First-principles data

1. IrNbMg$_2$ (F$\bar{4}$3m, no. 216): HSE06 computed minimum direct band gap 0.969 eV
2. Zn$_8$S$_4$Se$_3$Te (Pmm2, no. 25), neutral selenium on the sulfur site (site 2 of 2), 32 atoms per supercell: HSE06 computed max. energy gap near E$_F$ 1.901 eV, computed energy separation between the highest filled and lowest empty states 1.901 eV
3. Ga$_6$Zr$_{10}$C (P$\bar{3}$1m, no. 162): HSE06 ΔE$_f$ -0.69 eV atom⁻¹
4. Ti2Ru3Ni2Al3 (P4mm), (110) surface, 6.4 Å film: r2SCAN electronic density of states near the Fermi level (within about 0.2 eV) 0.610 states/eV per atom
5. SnTi$_3$ (Pm$\bar{3}$n, no. 223), antimony incorporated on the tin sublattice, sublattice concentration 1/8: LDA electronic density of states near the Fermi level (within about 0.4 eV) 1.544 states/eV per atom
6. (010) Co$_2$Ge$_3$ surface (C2/c, no. 15), 7.4 Å thin film: PBEsol γ$_{surf}$ 1.10 J m-2
7. (001) InAuTe$_2$ surface (I$\bar{4}$2m, no. 121), 6.9 Å thin film: HSE06 computed E$_g$ 2.29 eV
8. Mg3Be3NiO8 (C2/m): HSE06 (remark: doubtful) electron effective mass m* 0.88 mₑ